First-principles data

Sn2Zn2Se3Te in P4/mmm was studied in PET-OMAD-S (machine-learned potential), where its G_VRH equals 25.83 GPa, its E_VRH equals 67.74 GPa, its C11 equals 122.0 GPa, its C12 equals 34.15 GPa, its C13 equals 30.76 GPa and its C33 equals 104.8 GPa.